First-principles data

Calculations on a neutral vacancy on the Mg sublattice (VMg) (next to 1 S and 3 Te) in Mg$_{2}$Cd$_{3}$S$_{4}$Te in R3m, no. 160 (40-atom simulation cell) with HSE06 hybrid DFT yield a theoretical occupied-unoccupied gap of 0.000 eV.
Calculations on Ge substituting for Se in cinnabar-type HgSe in P3221 (1 in 12) with SG4 yield a theoretical width of the largest electronic gap close to E$_{F}$ of 0.212 eV and a theoretical occupied-unoccupied gap of 0.212 eV. Experimentally, undoped HgSe (F-43m) has a band gap of 0.0 eV (zero-gap material).
With DFT (PBEsol), we obtain for a (10-10)-cut slab of CoNiGe (approximately 11 Å thick, indexed in the ordered unit cell, with Pt on the outermost Co sites) an average distance from each atom to its closest neighbor of 2.378 Å, a height difference Δz between the highest and lowest atoms of 9.864 Å and a distance from a substituted site to the nearest host atom in the film of 2.438 Å.
Calculations on substitutional As on the Te site (AsTe) in Fr$_{2}$ZnTe$_{2}$ in C2/c, no. 15 (1/12 substitution) with PBEsol+SOC yield a total spin magnetic moment of the cell of 0.959 μ_B, a highest spin moment of any atom of 0.294 μ_B and a maximum on-site orbital magnetic moment (absolute value) of 0.031 μ_B.
Calculations on the (11-20) surface plane of ScIn$_{2}$AlN$_{4}$ in R3m, no. 160 (thickness t = 6.3 Å) with r2SCAN+D3(BJ)-ATM yield a CBM depth below vacuum of 4.56 eV.
Calculations on substitutional W on the Mo site (WMo) (site 3 of 3) in Mo$_{3}$Rh$_{5}$ in Amm2, no. 38 (1/12 substitution) with r2SCAN+rVV10 yield a substitutional energy of 0.05 eV.
Calculations on a neutral vacancy on the Zn sublattice (VZn) in BeZnSe$_{2}$ in P-4m2, no. 115 (32-atom simulation cell) with TASK (remark: doubtful: the moment doesn't fit the electron count, so bands are partly filled on this k-mesh) yield a total spin magnetic moment of the cell of 1.619 μ_B and a highest spin moment of any atom of 0.210 μ_B.
Calculations on the (11-20) surface plane of LaAuGe in P-6m2, no. 187 (thickness t = 11.0 Å) with r2SCAN+SOC yield a WF of 3.75 eV.
Calculations on Hf$_{2}$Zr$_{4}$FeSn$_{2}$ in Amm2, no. 38 with DFT (PBEsol) yield an average DOS within approximately ±0.4 eV of the Fermi level of 0.969 states/eV per atom and a ΔH$_{mix}$ relative to Zr$_{6}$FeSn$_{2}$ (P-62m) and Hf$_{6}$FeSn$_{2}$ (P-62m) of 20.85 meV/atom.
With HISS, we obtain for the (001) surface plane of TiTa$_{6}$W$_{5}$ in Immm, no. 71 (thickness t = 13.6 Å) an average DOS within approximately ±0.2 eV of the Fermi level of 0.674 states/eV per atom.
With DFT (PBEsol), we obtain for FeRhCoGa in F-43m, no. 216 an average DOS within approximately ±0.2 eV of the Fermi level of 0.620 states/eV per atom, an average band velocity magnitude at E$_{F}$ of 3.116 10⁵ m/s, a spin polarization P close to the Fermi level of -31.10 %, a Voigt–Reuss–Hill shear modulus of 67.88 GPa, a Young's modulus (Voigt–Reuss–Hill average) of 183.9 GPa and an elastic tensor component C$_{11}$ of 248.7 GPa.
With r2SCAN+D3(BJ)+SOC, we obtain for Ti$_{3}$Mo$_{4}$RuN$_{8}$ in Cm, no. 8 an average DOS within approximately ±0.4 eV of the Fermi level of 0.342 states/eV per atom.
Calculations on substitutional In on the Ca site (InCa) in sodalite-type Ca$_{4}$Al$_{6}$O$_{13}$ (1/8 substitution) with mTASK yield a total spin magnetic moment of the cell of 1 μ_B and a highest spin moment of any atom of 0.349 μ_B.
Calculations on the (11-20) surface plane of Co$_{2}$AgAl$_{4}$ in R-3m, no. 166 (thickness t = 4.2 Å) with r2SCAN meta-GGA (remark: doubtful) yield a WF of 4.38 eV.
With DFT (PBEsol), we obtain for the (110) surface of GdCu2In in Fm-3m (9.3 Å film) a magnetic moment of 1.80 μB per atom.
Calculations on a neutral Au antisite on the Ni site (AuNi) (next to 2 Au, 4 Ni and 6 Zn) in Ni$_{6}$AuZn$_{5}$ in P2/m, no. 10 (24-atom cell, chemical potentials of the pure elements) with SevenNet-l3i5 (machine-learned potential) yield a ΔE$_{f}$ of 0.44 eV.